First-principles data

formula & system & functional & remark & thermodynamic transition level ε(+2/+1) relative to the valence band maximum of amorphous Si3N4 [eV] \\
\hline
Si dangling bond (backed by two N and one O) with P in place of the Si near the interface of SiO2 on Si3N4 & 0.7 Å into the a-Si3N4 from interface 2 & TASK & one site in one model; one charge is only metastable; the glass itself may hold the carrier; the defect moves or rebonds away from this site; the same calculation in HSE06 missed its lab check & -0.21 \\